{"compound": "CrP4Sn3", "space_group": "P3, trigonal", "method": "r²SCAN+rVV10", "crystal density [g cm⁻³]": 4.95, "energy above the lowest-energy combination of other phases [meV/atom]": 186, "atomization energy per atom [eV atom⁻¹]": 3.56, "DOS at E_F [per eV per atom]": 0.11}